formula; space group; case; method; remark; E_surf [J m-2]
tetragonal La5P4S; I4/mmm, no. 139; (110) slab, 11.9 Å thick film; r2SCAN+SOC; doubtful: it includes the strain energy of another functional's geometry; 0.67
hexagonal ZrFeSb; P63mc, no. 186; (11-20) slab, 10.8 Å thick film; HSE06; doubtful: it includes the strain energy of another functional's geometry; 1.17
hexagonal BaHfAs2; P63/mmc, no. 194; (11-20) slab, 8.0 Å thick film; r2SCAN; -; 0.76
orthorhombic Sr2CaGa2Ge2; Immm, no. 71; (010) slab, 4.6 Å thick film; PBEsol; -; 0.84